Computed values

Formula	System	Theory	Remark	Result
amorphous InGaZnO4	Zn atom (bonded to 3 O; to 4 O without the defect; 2.60 Å from the defect) at an O vacancy (charge 0; the missing O was bonded to 1 Ga and 3 Zn; nearest metals Ga at 1.5 Å, Zn at 1.5 Å, Zn at 2.6 Å, Zn at 2.7 Å and Ga at 3.6 Å)	r2SCAN meta-GGA	such values missed their lab check; a learned potential made the glass	⁶⁷Zn NMR quadrupolar coupling parameter C_Q 46.9 MHz; EFG asymmetry parameter η 0.35
gas-phase reaction Bi(hmds)3 → Bi(hmds)2 + hmds	hmds: bis(trimethylsilyl)amido	ωB97M-V//PBE0-D3(BJ)	not checked against measurements	BDE at 298 K 233.7 kJ mol⁻¹; reaction free energy at 298 K and 1 bar 148 kJ mol⁻¹; reaction free energy at 500 K and 1 bar 91 kJ mol⁻¹; reaction free energy at 700 K and 1 bar 34 kJ mol⁻¹
CH2C(C)CH2O* → CH2C(C)CHO* + H* on Ru(10-15)	-	rev-vdW-DF2	this method missed its lab check	Ea from the adsorbed reactant 0.73 eV
individual Ti adatom on the bare Ta-terminated (0001) face of θ-phase TaN	-	RPBE	the same calculation in r2SCAN+rVV10 missed its lab check on metal adatoms	adsorption energy referenced to the isolated gas-phase atom (negative if bound) -4.862 eV
Si4O5N2 on Si(001)	interstitial O (charge 0; 0.9 Å into the Si from the interface; nearest its centre are O at 0.0 Å, Si at 1.6 Å and Si at 1.6 Å) in a stack	PBEsol on HSE06 geometries	atoms' shifts narrowly missed their lab check; one small model of the interface	defect-induced initial-state Si 2p CLS of a single atom at 3.2 Å from the centre of the defect -0.05 eV; defect-induced initial-state Si 2p CLS of a single atom at 3.3 Å from the centre of the defect -0.08 eV; defect-induced initial-state O 1s CLS of a single atom at 3.4 Å from the centre of the defect -0.01 eV; defect-induced initial-state Si 2p CLS of a single atom at 3.5 Å from the centre of the defect -0.21 eV; initial-state Si 2p BE shift due to the defect for the atom with the lower of 2 distinct values 3.8 Å from its center -0.09 eV; defect-induced initial-state Si 2p binding-energy shift for one atom 3.8 Å from the defect center (higher-valued of 2 site types at that distance) 0.00 eV
T-phase (P42/nmc) Hf0.5Zr0.5O2 (001) film with 2 layers of metal ions and vacuum on both sides	indexed on a 3.6 × 3.6 × 5.2 Å cell, Hf and Zr in alternate planes, with 2 × (O replaced by 2 F) on each face per 26 Å² cell	r²SCAN+rVV10	not checked against measurements; the film left that phase as it relaxed, and what it became depends on the search	excess stress per surface in the direction of the 5.06 Å cell edge (positive values tensile) 0.44 N/m; excess in-plane normal force per unit width per face perpendicular to the 5.06 Å cell edge (positive in tension) -2.41 N/m; absolute excess shear stress per surface along the 5.06 Å lattice vector 0.11 N/m
tungsten (110) surface, bare before adsorption, with 1.2 × 10¹⁴ H atoms/cm² adsorbed	0.85 nm² cell	r²SCAN+rVV10	from a provisional projection	initial-state average ICOHP of the back bonds to W left unbroken, for surface W that gains 1 added H neighbors -2.60 eV; ICOHP_avg,after of retained W–W back bonds for surface W coordinated by 1 added H -2.49 eV
bare TiN(100)	tetrakis(dimethylamido)hafnium adsorbed on a full inhibitor layer of trimethoxy(propyl)silane (bound by Si(nPr)(OMe)3 → SiC5H13O2* + CH3O*; 1.7 per nm²), 1.78 nm² cell	rev-vdW-DF2//r²SCAN+rVV10	not checked against measurements; its electronic state is in doubt	molecular ΔE_ads (negative for binding) -0.55 eV